Q: What does DFT (PBEsol) give for Ag2S3SnTeZn (space group Cm, monoclinic) (Cm ordering, 67% unlike pairs)?
A: The energy relative to the Cm order with 100% unlike pairs is 20.89 meV/atom.

Q: What does HSE06+D3 give for Cl2Mg2OS (space group C2, monoclinic)?
A: The volume is 19 Å³ per atom.